h-BN (#194), vacant B site neighboring a Si dopant on a B site, charge -3, S = 1/2, close to C1 site symmetry, experimental lattice parameters by PBEsol on HSE06 geometries => summed spin population Σρ(B) 0.20 electrons, summed spin population Σρ(N) 0.30 electrons, summed spin population Σρ(Si) 0.50 electrons